Crystal, Case, Functional, Remark, E_seg vs. substitutional solute in bulk Mo (E_seg < 0: segregation favored) [eV]
Ga impurity at the bcc-Mo Σ13(431)[-111] STGB, "substituting on the most open Mo site, one solute atom per 1.01 nm²", r2SCAN, this method missed its lab check, -0.09